Simulation summary

[GGA-PBEsol] ZnTi3N2 (P63/mmc, No. 194), dilute B solute: E_sol(B_N) = -0.50 eV, enthalpy of solution of B substituting for N at the solubility limit = 0.84 eV, misfit volume of substitutional boron on the nitrogen sublattice = 3.3 Å^3